Simulation summary

VMoP₂ in P6̄m2 by r²SCAN => shear modulus μ 133 GPa, elastic modulus (E) 327 GPa
Cu₂MgO₄ in Imma by r²SCAN+U => shear modulus μ 82 GPa, elastic modulus (E) 207 GPa
VCr2P3 in P63/mcm by r²SCAN => shear modulus μ 77 GPa, elastic modulus (E) 189 GPa
Mg₁₂Co₃Ru₅ in R3 by r²SCAN => shear modulus μ 46 GPa, elastic modulus (E) 118 GPa
Sr₆BiFe(BO₃)₆ in R3̄ by r²SCAN+U => shear modulus μ 44 GPa, elastic modulus (E) 113 GPa
Zr₄CrCo₃As₄ in Pm by PBEsol => shear modulus μ 98 GPa, elastic modulus (E) 249 GPa
Re2BrCl7 in P2/c by r²SCAN+rVV10 => shear modulus μ 12 GPa, elastic modulus (E) 30 GPa
Ta₂PbSe in P4/nmm by r²SCAN => shear modulus μ 24 GPa, elastic modulus (E) 61 GPa
CeReRuB₆ in Imm2 by r²SCAN => shear modulus μ 153.6 GPa, elastic modulus (E) 386 GPa
Be₄As₂Te in P4₂/nmc by r²SCAN+rVV10 => shear modulus μ 55 GPa, elastic modulus (E) 133 GPa
Co₂BeGe in P6̄m2 by r²SCAN => shear modulus μ 80 GPa, elastic modulus (E) 207 GPa
K₃CoSn₄ in Pmmn by r²SCAN => shear modulus μ 8 GPa, elastic modulus (E) 21 GPa